Calculated properties

Cu15Al4Si (space group P4/mmm) by r2SCAN -> Cu 3d contribution to N(EF) in states per eV per Cu atom 0.084, Al 3p contribution to N(EF) in states per eV per Al atom 0.47, Si 3p contribution to N(EF) in states per eV per Si atom 0.46
La4Pt2In5 (space group P2/m) by r2SCAN -> La 5d contribution to N(EF) in states per eV per La atom 0.88, La 4f contribution to N(EF) in states per eV per La atom 0.10, Pt 5d contribution to N(EF) in states per eV per Pt atom 0.13, In 5s contribution to N(EF) in states per eV per In atom 0.045, In 5p contribution to N(EF) in states per eV per In atom 0.51
Sc4Pd2AgZn (space group R-3m) by r2SCAN -> Sc 3d contribution to N(EF) in states per eV per Sc atom 0.76, Pd 4d contribution to N(EF) in states per eV per Pd atom 0.19, Ag 4d contribution to N(EF) in states per eV per Ag atom 0.074, Zn 3d contribution to N(EF) in states per eV per Zn atom 0.013
CaMg8Ir4 (space group I4/mmm) by r2SCAN -> Ca 3d contribution to N(EF) in states per eV per Ca atom 0.37, Ir 5d contribution to N(EF) in states per eV per Ir atom 0.83
La3RhIn (space group C2/m) by r2SCAN -> La 5d contribution to N(EF) in states per eV per La atom 0.91, La 4f contribution to N(EF) in states per eV per La atom 0.095, Rh 4d contribution to N(EF) in states per eV per Rh atom 0.18, In 5s contribution to N(EF) in states per eV per In atom 0.047, In 5p contribution to N(EF) in states per eV per In atom 0.60
La2PdAu3Ga4 (space group P-4m2) by r2SCAN -> La 5d contribution to N(EF) in states per eV per La atom 0.85, La 4f contribution to N(EF) in states per eV per La atom 0.087, Pd 4d contribution to N(EF) in states per eV per Pd atom 0.27, Au 5d contribution to N(EF) in states per eV per Au atom 0.11, Ga 4s contribution to N(EF) in states per eV per Ga atom 0.042, Ga 4p contribution to N(EF) in states per eV per Ga atom 0.48
Sc2ZnSi (space group P2_1/m) by r2SCAN -> Sc 3d contribution to N(EF) in states per eV per Sc atom 1.15, Zn 3d contribution to N(EF) in states per eV per Zn atom 0.019, Si 3p contribution to N(EF) in states per eV per Si atom 0.14
CaZrNi2As2 (space group P63/mmc) by r2SCAN -> Ca 3d contribution to N(EF) in states per eV per Ca atom 0.22, Zr 4d contribution to N(EF) in states per eV per Zr atom 0.71, Ni 3d contribution to N(EF) in states per eV per Ni atom 0.33, As 4s contribution to N(EF) in states per eV per As atom 0.005, As 4p contribution to N(EF) in states per eV per As atom 0.14
AgGa2Sn2 (space group P4/mbm) by r2SCAN -> Ag 4d contribution to N(EF) in states per eV per Ag atom 0.058, Ga 4s contribution to N(EF) in states per eV per Ga atom 0.099, Ga 4p contribution to N(EF) in states per eV per Ga atom 0.32, Sn 5s contribution to N(EF) in states per eV per Sn atom 0.098, Sn 5p contribution to N(EF) in states per eV per Sn atom 0.40
Ti2PdCu3 (space group C2/c) by r2SCAN -> Ti 3d contribution to N(EF) in states per eV per Ti atom 1.53, Pd 4d contribution to N(EF) in states per eV per Pd atom 0.24, Cu 3d contribution to N(EF) in states per eV per Cu atom 0.13
Ba2Mn3Bi2O2 (space group I4/mmm) by r2SCAN -> Ba 5d contribution to N(EF) in states per eV per Ba atom 0.064, Mn 3d contribution to N(EF) in states per eV per Mn atom 0.16, Bi 6s contribution to N(EF) in states per eV per Bi atom 0.003, Bi 6p contribution to N(EF) in states per eV per Bi atom 0.004, O 2p contribution to N(EF) in states per eV per O atom 0.031
CaRh12B6 (space group R-3m) by r2SCAN -> Ca 3d contribution to N(EF) in states per eV per Ca atom 0.15, Rh 4d contribution to N(EF) in states per eV per Rh atom 1.05, B 2p contribution to N(EF) in states per eV per B atom 0.14